Simulation summary

fluorosilicate glass (SiOF) with 7% F (modelled as Si36F8O68), one H2 molecule, at one cell's bottleneck, in a ring of 8 Si and 8 O atoms, centred 2.4 Å from the nearest atom of the undisturbed glass, closest contact H to O 2.51 Å, at the transition state / r2SCAN+rVV10 (remark: the glass is a bond-switching model) / maximum guest harmonic frequency in the frozen-host approximation: 4430 cm^-1 / 2nd highest harmonic frequency of the guest (host atoms fixed): 560 cm^-1 / 3rd highest guest harmonic frequency in the frozen-host approximation: 250 cm^-1 / harmonic wavenumber ν̃ of the 4th highest guest mode in a rigid glass matrix: 210 cm^-1
low-density amorphous SiO$_2$, one CH4 molecule, at the saddle point of the hop through one cell's limiting aperture, a ring window of 10 Si and 10 O atoms, centered 2.79 Å from the closest atom of the undeformed glass, nearest contact H–O 2.42 Å / r2SCAN+rVV10 (remark: the glass is a bond-switching model) / maximum guest harmonic frequency in the frozen-host approximation: 3200 cm^-1 / 2nd highest harmonic frequency of the guest (host atoms fixed): 3160 cm^-1 / 3rd highest guest harmonic frequency in the frozen-host approximation: 3130 cm^-1 / harmonic wavenumber ν̃ of the 4th highest guest mode in a rigid glass matrix: 3030 cm^-1 / harmonic wavenumber ν̃ of the 5th highest guest mode in a rigid glass matrix: 1550 cm^-1 / harmonic wavenumber ν̃ of the 6th highest guest mode in a rigid glass matrix: 1540 cm^-1
organosilicate glass (SiCOH) with CH3/Si = 1/3 (Si$_{30}$C$_{10}$O$_{55}$H$_{30}$ model), one CO2 molecule, most favorable site in one cell, center to nearest glass atom 2.87 Å before insertion, shortest contact after insertion 2.83 Å for O–H, no thermal motion / r2SCAN+rVV10 (remark: the glass is a bond-switching model) / harmonic wavenumber ν̃ of the 7th highest guest mode in a rigid glass matrix: 60 cm^-1 / harmonic wavenumber ν̃ of the 8th highest guest mode in a rigid glass matrix: 40 cm^-1
amorphous TiO$_2$ network, one He atom, most favorable site in one cell, center to nearest glass atom 2.35 Å before insertion, shortest contact after insertion 2.41 Å for He–O, no thermal motion / r2SCAN+rVV10 (remark: a learned potential made the glass) / maximum guest harmonic frequency in the frozen-host approximation: 380 cm^-1 / 2nd highest harmonic frequency of the guest (host atoms fixed): 230 cm^-1 / 3rd highest guest harmonic frequency in the frozen-host approximation: 180 cm^-1
amorphous GeS$_2$ network, one He atom, at the transition state in the bottleneck of one simulation cell, centered 2.25 Å from the nearest atom of the unperturbed glass, shortest contact He···S 2.66 Å / r2SCAN+rVV10 (remark: a learned potential made the glass) / maximum guest harmonic frequency in the frozen-host approximation: 400 cm^-1 / 2nd highest harmonic frequency of the guest (host atoms fixed): 240 cm^-1
a-C:H (36 at.% H, C$_{96}$H$_{54}$), one HF molecule, at the barrier top, within the 17-membered carbon ring at a single cell's bottleneck, centred 1.6 Å from the nearest atom of the undeformed glass, tightest contact 1.91 Å from F to H / r2SCAN+rVV10 (remark: the glass is a bond-switching model) / maximum guest harmonic frequency in the frozen-host approximation: 3490 cm^-1 / 2nd highest harmonic frequency of the guest (host atoms fixed): 580 cm^-1 / 3rd highest guest harmonic frequency in the frozen-host approximation: 470 cm^-1 / harmonic wavenumber ν̃ of the 4th highest guest mode in a rigid glass matrix: 330 cm^-1 / harmonic wavenumber ν̃ of the 5th highest guest mode in a rigid glass matrix: 230 cm^-1
porous organosilicate glass (SiCOH) with a CH3:Si ratio of 2:3 (Si$_{27}$C$_{18}$O$_{45}$H$_{54}$ model), one H2O molecule, most favorable site in one cell, center to nearest glass atom 2.69 Å before insertion, shortest contact after insertion 1.99 Å for H–O, no thermal motion / r2SCAN+rVV10 (remark: the glass is a bond-switching model) / maximum guest harmonic frequency in the frozen-host approximation: 3780 cm^-1 / 2nd highest harmonic frequency of the guest (host atoms fixed): 3680 cm^-1 / 3rd highest guest harmonic frequency in the frozen-host approximation: 1650 cm^-1 / harmonic wavenumber ν̃ of the 4th highest guest mode in a rigid glass matrix: 470 cm^-1 / harmonic wavenumber ν̃ of the 5th highest guest mode in a rigid glass matrix: 410 cm^-1 / harmonic wavenumber ν̃ of the 6th highest guest mode in a rigid glass matrix: 390 cm^-1
amorphous SiCN:H dielectric whose H atomic fraction is 21% (represented by Si$_{46}$N$_{32}$C$_{26}$H$_{28}$), one NO molecule, most favorable site in one cell, center to nearest glass atom 2.16 Å before insertion, shortest contact after insertion 2.21 Å for O–H, no thermal motion / r2SCAN+rVV10 (remark: the glass is a bond-switching model; the search can miss sites where the gas takes an electron or reacts; for the intact gas, which may also react with the glass) / maximum guest harmonic frequency in the frozen-host approximation: 1860 cm^-1 / 2nd highest harmonic frequency of the guest (host atoms fixed): 210 cm^-1 / 3rd highest guest harmonic frequency in the frozen-host approximation: 170 cm^-1 / harmonic wavenumber ν̃ of the 4th highest guest mode in a rigid glass matrix: 150 cm^-1 / harmonic wavenumber ν̃ of the 5th highest guest mode in a rigid glass matrix: 120 cm^-1 / harmonic wavenumber ν̃ of the 6th highest guest mode in a rigid glass matrix: 100 cm^-1